{"formula": "Sr2TiPtO6", "sg": "No. 87", "xc": "DFT-PBEsol", "lowest optical-branch frequency at the BZ center (negative for an imaginary mode) [cm^-1]": -41.03}
{"formula": "Mn4Co3Pt", "sg": "P4/mmm", "xc": "DFT-PBEsol", "lowest optical-branch frequency at the BZ center (negative for an imaginary mode) [cm^-1]": 87.73}
{"formula": "C20H14N2O8", "sg": "No. 2", "case": "at p = 8 GPa", "xc": "r²SCAN+D3(BJ)", "lowest optical-branch frequency at the BZ center (negative for an imaginary mode) [cm^-1]": 53.68}
{"formula": "OsCuO3", "sg": "No. 148", "xc": "DFT-PBEsol", "lowest optical-branch frequency at the BZ center (negative for an imaginary mode) [cm^-1]": -178.2}
{"formula": "AuTaF6", "sg": "P42/mcm", "xc": "DFT (r2SCAN)", "lowest optical-branch frequency at the BZ center (negative for an imaginary mode) [cm^-1]": -38.85, "average ε∞": 2.739, "n∞ (orientational average)": 1.655}
{"formula": "Ca3Al3Si2NbO14", "sg": "P321", "xc": "DFT-PBEsol", "lowest optical-branch frequency at the BZ center (negative for an imaginary mode) [cm^-1]": 71.33, "average ε∞": 3.407, "n∞ (orientational average)": 1.846, "ne − no": 0.070}
{"formula": "ZrV2Te4", "sg": "C2/m", "xc": "PET-OMat-S (machine-learned potential)", "remark": "not the ground state", "lowest optical-branch frequency at the BZ center (negative for an imaginary mode) [cm^-1]": 60.94}
{"formula": "FeZn2", "sg": "No. 62", "xc": "MACE-MPA-0 (machine-learned potential)", "lowest optical-branch frequency at the BZ center (negative for an imaginary mode) [cm^-1]": 76.75}
{"formula": "B2NP", "case": "sheet", "xc": "SevenNet-0 (machine-learned potential)", "lowest optical-branch frequency at the BZ center (negative for an imaginary mode) [cm^-1]": -122.3}
{"formula": "Si2GeSn", "sg": "No. 25", "case": "+4.5% biaxial strain in (001), no Poisson relaxation", "xc": "DFT (r2SCAN)", "lowest optical-branch frequency at the BZ center (negative for an imaginary mode) [cm^-1]": 91.89}
{"formula": "PuCl3", "case": "ultrathin sheet", "xc": "DFT-PBEsol", "lowest optical-branch frequency at the BZ center (negative for an imaginary mode) [cm^-1]": 44.13}
{"formula": "PdAu3In6", "sg": "No. 156", "xc": "MACE-MPA-0 (machine-learned potential)", "lowest optical-branch frequency at the BZ center (negative for an imaginary mode) [cm^-1]": 28.63}
{"formula": "ZnAl3AsTe4", "sg": "No. 1", "xc": "PET-OMAD-S (machine-learned potential)", "lowest optical-branch frequency at the BZ center (negative for an imaginary mode) [cm^-1]": 45.43}
{"formula": "Co2PtNi3", "sg": "No. 166", "xc": "MACE-MPA-0 (machine-learned potential)", "lowest optical-branch frequency at the BZ center (negative for an imaginary mode) [cm^-1]": 90.88}
{"formula": "C10H10Cl4N2Pt", "sg": "No. 12", "case": "at p = 3 GPa", "xc": "rVV10", "lowest optical-branch frequency at the BZ center (negative for an imaginary mode) [cm^-1]": 62.17}
{"formula": "CsNaTlBi", "sg": "No. 160", "xc": "PET-OMat-S (machine-learned potential)", "lowest optical-branch frequency at the BZ center (negative for an imaginary mode) [cm^-1]": 36.66}
{"formula": "In3Ga2N5", "sg": "No. 119", "xc": "SevenNet-l3i5 (machine-learned potential)", "lowest optical-branch frequency at the BZ center (negative for an imaginary mode) [cm^-1]": 80.74}
{"formula": "Ta3NbO5", "sg": "No. 8", "xc": "MACE-MPA-0 (machine-learned potential)", "remark": "doubtful: it relaxed to a cell whose proportions differ from the given one's by over 8%", "lowest optical-branch frequency at the BZ center (negative for an imaginary mode) [cm^-1]": 92.61}
{"formula": "SbNO2Cl6", "sg": "No. 65", "xc": "SevenNet-l3i5+D3(BJ) (machine-learned potential)", "lowest optical-branch frequency at the BZ center (negative for an imaginary mode) [cm^-1]": -380.4}
{"formula": "Al3B3As4Sb2", "sg": "No. 156", "xc": "MACE-MPA-0 (machine-learned potential)", "lowest optical-branch frequency at the BZ center (negative for an imaginary mode) [cm^-1]": 34.22}
{"formula": "Ta5C4N", "sg": "No. 166", "xc": "PET-OMat-S (machine-learned potential)", "lowest optical-branch frequency at the BZ center (negative for an imaginary mode) [cm^-1]": 62.00}
{"formula": "Cd4BeS5", "sg": "No. 119", "xc": "PET-MAD-S 1.6+D3(BJ) (machine-learned potential)", "lowest optical-branch frequency at the BZ center (negative for an imaginary mode) [cm^-1]": 35.86}
{"formula": "CaGaAsO", "sg": "P63mc", "xc": "r²SCAN+D4", "lowest optical-branch frequency at the BZ center (negative for an imaginary mode) [cm^-1]": 59.42, "average ε∞": 6.891, "n∞ (orientational average)": 2.625}
{"formula": "Ti3GaN2", "sg": "No. 194", "xc": "MACE-MPA-0 (machine-learned potential)", "lowest optical-branch frequency at the BZ center (negative for an imaginary mode) [cm^-1]": 75.30}
{"formula": "VAg", "sg": "No. 11", "xc": "MACE-MPA-0 (machine-learned potential)", "remark": "doubtful", "lowest optical-branch frequency at the BZ center (negative for an imaginary mode) [cm^-1]": 43.06}
{"formula": "Mn2CoZn", "sg": "No. 216", "xc": "DFT-PBEsol", "remark": "not the ground state", "lowest optical-branch frequency at the BZ center (negative for an imaginary mode) [cm^-1]": 179.6}
{"formula": "ScAlPAs", "sg": "No. 8", "xc": "PET-OMat-S+D3(BJ) (machine-learned potential)", "lowest optical-branch frequency at the BZ center (negative for an imaginary mode) [cm^-1]": 48.74}
{"formula": "Fe2PdAlC", "sg": "No. 123", "xc": "DFT-PBEsol", "lowest optical-branch frequency at the BZ center (negative for an imaginary mode) [cm^-1]": 76.29}
{"formula": "hcp Ni", "sg": "P63/mmc", "case": "-3% biaxial strain in the (10-10) plane, other dimensions held", "xc": "DFT (r2SCAN)", "lowest optical-branch frequency at the BZ center (negative for an imaginary mode) [cm^-1]": 113.9}
{"formula": "Sc2Ti2BiSb", "sg": "No. 107", "xc": "hybrid DFT (HSE06)", "lowest optical-branch frequency at the BZ center (negative for an imaginary mode) [cm^-1]": 81.50}
{"formula": "In2AlBSb4", "sg": "No. 38", "xc": "PET-MAD-S 1.6 (machine-learned potential)", "lowest optical-branch frequency at the BZ center (negative for an imaginary mode) [cm^-1]": 39.08}
{"formula": "Sc5Sb4Se", "sg": "No. 87", "xc": "PET-OMat-S (machine-learned potential)", "lowest optical-branch frequency at the BZ center (negative for an imaginary mode) [cm^-1]": 63.62}